ordered Ba0.5Ca0.5NbO3 (Amm2) / PBEsol / mass per unit volume: 5.820 g/cm^3 / mean nearest-neighbor separation: 2.133 angstrom / cell parameter a: 8.055 angstrom / unit cell dimension b: 5.674 angstrom / unit-cell parameter c: 5.734 angstrom / average Nb-site bond length (6 nearest neighbors): 2.016 angstrom
Fe2HfV (Fm-3m) / PBEsol / mass per unit volume: 10.80 g/cm^3 / mean nearest-neighbor separation: 2.573 angstrom / cell parameter a: 5.942 angstrom / average Hf-site bond length (8 nearest neighbors): 2.573 angstrom
MgSb2Si (R3m) / PBE+D3(BJ) / mass per unit volume: 4.043 g/cm^3 / mean nearest-neighbor separation: 2.612 angstrom / cell parameter a: 4.378 angstrom / unit-cell parameter c: 21.96 angstrom / average Mg-site bond length (3 nearest neighbors): 2.690 angstrom
cobalt trifluoride (R-3c) / r2SCAN / mass per unit volume: 4.157 g/cm^3 / mean nearest-neighbor separation: 1.905 angstrom / cell parameter a: 4.924 angstrom / unit-cell parameter c: 13.23 angstrom / average Co-site bond length (6 nearest neighbors): 1.905 angstrom; vs lab value: density 3.89 g/cm³ (293 K), a = 5.07, c = 13.3 Å (D0_12)
Ni4ZnZr (F-43m), -1.6% uniaxial strain along [001] / PBEsol / mass per unit volume: 8.752 g/cm^3 / mean nearest-neighbor separation: 2.467 angstrom / minimum first-shell coordination distance d_min of Zr: 2.743 angstrom / longest Zr–neighbour distance in the first coordination sphere: 2.889 angstrom / mean ε_trans: 0.612 %
Cd3SnSe4 (Cmmm) / PBEsol / mass per unit volume: 6.889 g/cm^3 / mean nearest-neighbor separation: 2.824 angstrom / cell parameter a: 8.054 angstrom / unit cell dimension b: 11.39 angstrom / unit-cell parameter c: 4.054 angstrom / average Sn-site bond length (2 nearest neighbors): 2.906 angstrom
tungsten pentoxide (Cmmm) / rev-vdW-DF2 / mass per unit volume: 8.148 g/cm^3 / mean nearest-neighbor separation: 1.916 angstrom / cell parameter a: 3.957 angstrom / unit cell dimension b: 12.10 angstrom / unit-cell parameter c: 3.810 angstrom / average W-site bond length (5 nearest neighbors): 1.931 angstrom
Hf2VCN2 (P-3m1) / r2SCAN (remark: doubtful) / mass per unit volume: 11.39 g/cm^3 / mean nearest-neighbor separation: 2.199 angstrom / cell parameter a: 3.163 angstrom / unit-cell parameter c: 7.542 angstrom / average V-site bond length (6 nearest neighbors): 2.158 angstrom